According to DFT (PBEsol), ordered Ge$_{0.5}$Si$_{0.5}$O$_2$ (Cmmm, orthorhombic) (+3% shear strain between [010] and [100]) has a total energy per atom referenced to zero strain of 1.630 meV/atom and a shear stress of 2.064 GPa.
According to DFT (PBE), CoZn (P-6m2) (+2.25% biaxial strain in the (0001) plane) (remark: doubtful) has a total energy per atom referenced to zero strain of 10.16 meV/atom.
At the DFT (PBE) level, Ge3Si (P3m1) (-3% biaxial strain in the (0001) plane) shows a total energy per atom referenced to zero strain of 24.07 meV/atom and an average in-plane stress (tensile positive) of -5.856 GPa.
At the DFT (PBEsol) level, a two-dimensional (2D) nanosheet of ordered Sn$_{0.5}$Ge$_{0.5}$Se (+3.2% uniaxial strain in its plane, at right angles to a shortest lattice vector, other dimensions held) shows a total energy per atom referenced to zero strain of 3.644 meV/atom and a uniaxial stress (tension positive) of 0.851 N/m.